Computed values

| Compound | Space group | System | Theory | Remark | Result |
|---|---|---|---|---|---|
| vacant Al site on the Al/Ru-terminated (112) facet of Ru2Al3 (structure type Os2Al3) | - | ideal cut, lowest-energy termination | RPBE + transition-state theory with r2SCAN vibrations | the same calculation in r2SCAN missed its lab check on pure metals' adatoms; this ideal face wouldn't be stable in equilibrium; uses lower magnetic states in which it wasn't relaxed | log10 of the single-defect diffusivity in the [-110] direction in cm² s⁻¹ at 300 °C -10.1; log10 of the mass-transfer surface diffusivity δs·Ds in cm^3/s along [-110] at 100 °C, stoichiometric composition -35.4; log10 of the mass-transfer surface diffusivity δs·Ds in cm^3/s along [-110] at 300 °C, stoichiometric composition -26.6; log10 of the mass-transfer surface diffusivity δs·Ds in cm^3/s along [-110] at 400 °C, stoichiometric composition -24.2 |
| SrNi3Ge2 | P63/mmc | averaged over orientations, single crystal with fully diffuse surfaces | r2SCAN + a Boltzmann size-effect model | not checked against measurements; its bulk resistivity comes from a calculation that missed its lab check | resistivity of a 5 nm wide square wire at 295 K 208 μΩ cm; resistivity of a 10 nm wide square wire at 295 K 138 μΩ cm; resistivity of a 20 nm wide square wire at 295 K 102 μΩ cm; resistivity of a 50 nm wide square wire at 295 K 80.8 μΩ cm |
| wurtzite GaN | P63mc | N on Ga's site, charge +1, spin 1/2, about C3v symmetry, nucleus: Ga with 4 N at 1.95 to 1.97 Å, 5.57 Å from the atom with the most spin | DFT-HSE06 | - | ⁶⁹Ga quadrupole coupling constant 6.28 MHz; η_EFG 0.00; net spin within the atom's Voronoi cell 0.000 electrons; atomic p spin population ρp (PAW sphere) -0.001 electrons |
| amorphous In-Ga-Zn oxide (In:Ga:Zn = 1:1:2) | - | O atom (bonded to 1 In and 3 Zn; 3.89 Å from the defect) at interstitial H (charge +1; as a hydroxyl; nearest metals Zn at 2.3 Å, In at 2.6 Å, In at 2.8 Å, Ga at 2.8 Å and Zn at 3.3 Å) | DFT-r2SCAN | such values missed their lab check; a learned potential made the glass | ¹⁷O NMR quadrupolar coupling parameter C_Q 4.11 MHz; quadrupolar asymmetry 0.80 |
| gaseous ZnMe(NHtBu) | - | name: (tert-butylamido)(methyl)zinc | ωB97M-V without VV10//ωB97X-D3(BJ) | - | dipole moment μ 0.13 D |
| reaction Ru(Me-amd)2(CO)2* → Ru(Me-amd)2(CO)* + CO* on Ru(0001) precovered with 5.0 H per nm² | - | 1.59 nm² cell, Me-amd: N,N'-dimethylacetamidinate | harmonic transition-state theory on rev-vdW-DF2 | this method missed its lab check on clean surfaces' barriers; the search may have missed a lower arrangement of the layer; may be too fast, as any rise to the separated fragments isn't counted | lg(k_fwd/s⁻¹) at 200 °C 5.7; lg(k_fwd/s⁻¹) at 300 °C 6.9; lg(k_fwd/s⁻¹) at 400 °C 7.7; log10 of the probability of reaction per impinging gas molecule at 300 °C, provided the layer does not block it 0.0 |
| polar orthorhombic (Pca21) ZrO2 with Y on 6.25% of the cation sites and compensating vacancies on 1.56% of the O sites | - | (111) film at -2% biaxial strain, one quasi-random Zr30Y2O63 cell | r2SCAN+rVV10 | - | crystallographic density 6.069 g/cm³; effective polar-mode frequency 308 cm-1 |
| amorphous TiO2 with 4.1 OH/nm² | - | reaction O-H* + HfCl4 → O-HfCl3* + HCl at a full inhibitor layer of (dimethylamino)trimethylsilane (bound by SiMe3(NMe2) + H* → SiC3H9* + C2H7N; 3.4 per nm²), less one molecule per cell,, 1.46 nm² cell, gas at 10 Pa | transition-state theory on r2SCAN+rVV10 | not checked against measurements; one patch of a glass that a learned potential made; with estimated vibrations | log10(r_net / s⁻¹) per site at 150 °C, competing reactions neglected 2.0; log10(r_net / s⁻¹) per site at 250 °C, competing reactions neglected 3.8; log10(r_net / s⁻¹) per site at 350 °C, competing reactions neglected 4.0 |
| hydroxylated α-cristobalite SiO2(101) with 4.9 single silanols per nm² | - | reaction O-H* + AlEt3 → O-AlEt2* + C2H6 (first ligand exchange), 1.63 nm² cell | transition-state theory on HSE06-D3(BJ)//r2SCAN+rVV10 | r2SCAN+rVV10 missed its lab check on barriers | log10 k_ads→TS (k in s⁻¹) at 100 °C 6.3; log10 k_ads→TS (k in s⁻¹) at 200 °C 7.7; log10 k_ads→TS (k in s⁻¹) at 300 °C 8.6; log10 k_ads→TS (k in s⁻¹) at 400 °C 9.2 |
| gas-phase reaction [InMe2(OAc)]2 → 2 InMe2(OAc) | - | - | PBE0-D3(BJ) | not checked against measurements | Δ_dissH(298 K) 84.3 kJ mol⁻¹; reaction entropy change at 298 K, 1 bar 207 J/(mol K) |
| dicobalt hexacarbonyl tert-butylacetylene adsorbed on a free monolayer of MoS2 | - | coverage 0.72 per nm², intact | r2SCAN+rVV10 | - | shortest nonbonded H···S distance between adsorbate H and surface S 2.61 Å; maximum change in Co–Co bond length upon adsorption 0.012 Å; largest change in d(Co–C) from the free to the adsorbed molecule -0.011 Å |
| diamond cubic Si | #227 | interstitial Mn atom (Mn_{i}), charge 0, spin 3/2, about C3v symmetry, nucleus: Si with 4 Si at 2.35 to 2.36 Å, 4.5 Å from the atom with the most spin, mean of 6 alike | PBEsol on HSE06 geometries | - | net spin within the atom's Voronoi cell 0.002 electrons |
| beta-Ga2O3 | C2/m | N on O's site next to interstitial H, charge 0, at a 3-fold site of O, Cs symmetry, local vibrational mode: the 2nd highest of 3, a bend or wag of H across its bond to N | HSE06 at r2SCAN's lattice | - | harmonic frequency 1226 cm-1 |
| hcp Ru(0001) / 14.3 O atoms per nm² / CsCl-type RuAl(110) junction | - | listed from the bottom up, matched at 15:8 surface cells, strained by up to 2%, close-packed rows parallel | LDA + Landauer transport | the same calculation in r2SCAN missed its lab check on sharp joins of pure metals; an idealized interface; may not be converged; its magnetic state is unsure; a lower structure may exist | AR 2.24 fΩ m²; mean electron reflectivity seen from the lower Ru 79.3 %; R̄ for electrons incident from the upper RuAl 74.7 %; Landauer conductance per unit cross-sectional area 0.3437 ×10¹⁵ S/m² |
| bare monoclinic HfO2(001) | - | surface O atom (bonded to 2 Hf; level with the adsorbate-free surface's top heavy atom) beside intact adsorbed pyridine, coverage 0.95 per nm² | r2SCAN on r2SCAN+rVV10 geometries | the surface is metastable, as it has a lower form; a bond of the surface opens | Bader atomic charge q(O) in the electronic ground state -1.24 e; O Bader charge (core-hole state, incl. hole charge) -0.74 e |
| 2H-WS2 | P63/mmc | Cl on S's site next to N on S's site, 2H polytype, at the measured lattice, charge 0, atom: N with 3 W at 2.00 to 2.01 Å, part of the defect | r2SCAN ΔSCF | such values missed their lab check | N 1s XPS chemical shift vs. N on the S site (q = -1) 0.71 eV; N 1s BE shift due to initial-state effects, relative to the N-on-S defect at q = -1 0.68 eV; final-state relaxation contribution to the N 1s BE shift (reference: N on the S sublattice at charge -1) 0.03 eV |
| anatase (TiO2)_8 containing 6 substitutional Zr at Ti positions | - | one quasi-random cell, stress-free, space group P-1 | r2SCAN+rVV10 | not checked against measurements | effective coordination number of Zr 5.9; Δr_max(Zr) from the ideal site 0.10 Å; Δr_max(O) from the ideal site 0.21 Å |
| amorphous In-Ga-Zn-O (In:Ga:Zn = 5:1:6) | - | H atom (neighbours Zn at 1.75 Å (which has 3 O), Zn at 1.87 Å (4 O), In at 2.24 Å (3 O); nearest O at 2.48 and 2.60 Å) at an O vacancy holding one H (charge 0; as H on metal; the missing O was bonded to 2 In and 2 Zn; nearest metals Zn at 1.9 Å, Zn at 2.1 Å, In at 2.1 Å, In at 2.3 Å and In at 3.7 Å) | DFT-r2SCAN | not checked against measurements; a learned potential made the glass; this form is never the stable one in HSE06 | isotropic ¹H HFCC 324 MHz; ¹H A-tensor principal value (smallest by absolute value) 320 MHz; intermediate-magnitude principal value of the ¹H hyperfine tensor 322 MHz; ¹H hyperfine coupling tensor principal component (largest in magnitude) 329 MHz |
| amorphous Si3N4 with surface densities of 4.3 NH2 and 4.3 NH per nm² | - | reaction Mo(CO)6 → Mo(CO)5* + CO at a full inhibitor layer of 1,2,4-triazole (bound by triazole + NH2* → C2H2N3* + NH3; 3.4 per nm²), less one molecule per cell,, 1.16 nm² cell | rev-vdW-DF2//r2SCAN+rVV10 | not checked against measurements; its edge-sharing tetrahedra may be unusually reactive; one patch of a glass that a learned potential made; the slab has a lower form | ΔETS (vs. separated reactants) 1.05 eV; barrier height measured from the adsorbed state 1.65 eV; ΔETS, inhibited minus uninhibited surface, each at its best site 0.38 eV; ΔE_rxn (separated reactants → adsorbed products) 0.40 eV; ΔE_rxn (separated reactants → separated products) 0.49 eV |
| Mg in place of one Al atom 4.9 Å below the Al/Sc-terminated Al3Sc(111) surface | - | - | BEEF-vdW on rescaled rev-vdW-DF2 geometries | the same calculation in rev-vdW-DF2 missed its lab check on pure metals | substitution energy E_sub (Mg on the Al site, elemental solid reference states) 0.60 eV |
| the reaction CH2CH* → CH2C* + H* on Si-terminated CoSi2(111) | - | - | RPBE//rev-vdW-DF2 | - | reaction barrier measured from the adsorbed reactant 1.10 eV |
| a-InGaZnO4 (low density, 5.53 g/cc) | - | metal with the most spin at an O vacancy (charge +1) | DFT-r2SCAN | not checked against measurements; a learned potential made the glass; this method's Ga and In couplings were 30 to 70% too small in two measured radicals; the isotropic part lacks core polarization; such forms are almost never the stable ones; some sites may ionize in a larger cell | isotropic ¹¹⁵In hyperfine coupling (mean over 13 sites where that is In) 2935 MHz; minimum isotropic ¹¹⁵In hyperfine coupling constant among 13 sites where that atom is In 1515 MHz; maximum ¹¹⁵In a_iso across the 13 sites where that metal is indium 5183 MHz; scatter (1σ) of the isotropic ¹¹⁵In hyperfine coupling (over 13 sites where that is In) 1346 MHz; isotropic ¹¹⁵In hyperfine coupling (mean over the 8 sites where it's bonded to 4 O) 3070 MHz; isotropic ¹¹⁵In hyperfine coupling (mean over the 4 sites where it's bonded to 5 O) 2107 MHz |
| bare RuAl(110) | - | surface Al atom (bonded to 6 Ru and 4 Al, and to Ta of the adsorbate; level with the adsorbate-free surface's top heavy atom; one of 2 alike) beside reacted TaCl5 (split into Cl4Ta (on Al and Ru) and Cl (on Al and Ru)), coverage 1.00 per nm² | r2SCAN+rVV10 | other products may be lower | smallest bond length d(Al–Ru) 2.52 Å; longest Al–Ru bond 2.59 Å; shortest Al–Al bond 2.92 Å; longest Al–Al bond length 2.98 Å; Al(surface)-Ta(adsorbate) bond distance 3.11 Å |
| the C11b MoSi2(110) / 7.1 H atoms per nm² / C11b MoSi2(110) junction | - | listed from the bottom up, close-packed rows parallel | DFT-r2SCAN | an idealized interface; a lower structure may exist | Q_Bader/A of the H -2.7 e/nm² |
| amorphous In-Ga-Zn-O (In:Ga:Zn = 5:1:3) | - | Zn atom (neighbours O at 2.06, 2.07, 2.10 and 2.22 Å; H at 1.72 Å; nearest metal Zn at 3.02 Å; 1.72 Å from the defect) at interstitial H (charge -1; as H on metal; nearest metals Zn at 1.7 Å, In at 2.0 Å, In at 3.0 Å, Zn at 3.1 Å and In at 3.5 Å) | LAK on r2SCAN geometries | such values missed their lab check; a learned potential made the glass; usually not the lowest form at this charge; the sign means little, as η is near 1 | zinc-67 quadrupolar coupling C_Q 16.0 MHz; quadrupolar asymmetry 0.98 |
| 4-atom iridium nucleus on the clean NiAl(110) surface | - | lowest form found, unreacted with the surface | r2SCAN+rVV10 | this method missed its lab check; a larger cell may hold a lower, longer shape; rests on an intact structure that is metastable against reacting with the surface | binding energy per atom relative to isolated adatoms (positive = bound) 0.50 eV; adatom detachment energy (one atom, final state an isolated adatom) 0.60 eV; energy per metal atom referenced to the bulk phase of the metal 1.38 eV; energy released per atom on forming the adsorbed cluster from free gas-phase atoms (positive if exothermic) 6.20 eV; energy to split into supported clusters of 2 and 2 atoms 1.11 eV |
| clean molybdenum (110) surface | - | MoO2Cl2 adsorbed on a full inhibitor layer of 1,2,4-triazole (bound by triazole → C2H3N3*; 2.6 per nm²), 1.54 nm² cell | r2SCAN+rVV10 | not checked against measurements | non-dissociative adsorption energy (negative if bound) -2.82 eV |
| amorphous In-Ga-Zn-O (In:Ga:Zn = 3:1:2) | - | O atom (bonded to 3 In and 1 Zn at 1.94 to 2.27 Å), defect-free, quenched sample 2 | DFT-r2SCAN | such values missed their lab check; a learned potential made the glass | ¹⁷O NMR quadrupolar coupling parameter C_Q -3.13 MHz; quadrupolar asymmetry 0.88 |
| V_O defect in amorphous In-Ga-Zn oxide, In/Ga/Zn = 3/2/1 | - | - | HSE06 (relaxed in HSE06) + transition-state theory with r2SCAN prefactors | a learned potential made the glass; not checked against measurements | inter-sample standard deviation of the diffusivity activation energy, charge state +2, between 100 and 400 °C 0.18 eV |
| [VOF4(OH)]²⁻(aq) | - | octahedral, singlet | B3LYP-D4/C-PCM with 12 explicit outer waters | - | mean bond length ⟨V–F⟩ 1.969 Å; ⟨r(V–O_oxo)⟩ 1.578 Å; mean V–OH bond distance 1.798 Å; number of solute–H···OH₂ hydrogen bonds to the outer waters 1; number of solute–outer water hydrogen bonds with the solute as acceptor 8 |
| AlN(0001) with 3/4 ML of F (1 ML = one per top-layer Al atom) | - | surface Al atom (bonded to 3 N, and to Cl of the adsorbate; 1.7 Å below the adsorbate-free surface's top heavy atom) beside reacted HCl (split into Cl (on Al) and H (on F)), coverage 1.00 per nm² | r2SCAN ΔSCF on r2SCAN+rVV10 geometries | its lab check passed, but had no case like this; the slab has an unscreened polarization field; the slab's own field lowers the top's lines by roughly 0.55 eV against the substrate's; its calibration, in a metal, may not carry over; other products may be lower | Al 2p3/2 binding energy (referenced to the vacuum level of the adsorbate-free surface, calibrated to one measured line) 80.23 eV |
| layer of atomic O on the Al-terminated θ-CuAl2(001) surface | - | 9.6 O atoms/nm² | rev-vdW-DF2 | this method missed its lab check on pure metals; the layer reconstructs the surface, and other reconstructions may be lower | mean adsorption energy per O atom (O taken from gaseous H2O minus H2, negative if exothermic) -2.16 eV |